First-principles data

formula & space group & system & method & Fermi contact hyperfine coupling a$_{iso}$ of ¹⁷O [MHz] & axial component of the ¹⁷O hyperfine tensor, (A∥ − A$_{iso}$)/2 [MHz] & nuclear quadrupole coupling constant of ¹⁷O [MHz] & nuclear quadrupole coupling asymmetry η & net unpaired spin inside the atomic Voronoi polyhedron [electrons] & s-orbital spin population in the atom's PAW sphere [electrons] \\
\hline
monoclinic HfO$_2$ & P2$_1$/c & defect pair of Sc at the Hf position and Mg at the Hf position, charge 0, spin 1/2, about C1 symmetry, nucleus: O with 3 Hf at 2.05 to 2.12 Å, 3.26 Å from the atom with the most spin & HSE06 & -10.1 & -9.15 & -0.98 & 0.52 & 0.051 & 0.002 \\